| Crystal | Symmetry | Case | Method | Remark | Result |
|---|---|---|---|---|---|
| Al$_3$B$_2$NAs$_4$ | R3m | at the lattice parameters of Ga$_3$B$_2$NAs$_4$ | DFT-r2SCAN | - | DOS within ~0.2 eV of E$_F$ 0.031 states/eV per atom |
| B1 BaO | - | - | DFT (LDA) | - | volume per atom 20 A^3/atom |
| TlCuAgInCl$_6$ | R3 | - | DFT-HSE06 | doubtful: it includes the strain energy of another functional's geometry | formation energy referenced to the R-3 phases of TlCu$_2$InCl$_6$ and TlAg$_2$InCl$_6$ 6.725 meV atom⁻¹ |
| AgHg2BSe4 | I-4 | +1.6% biaxial strain in the (001) plane | LC-ωPBE | - | calculated VBM–CBM gap 4.9 eV |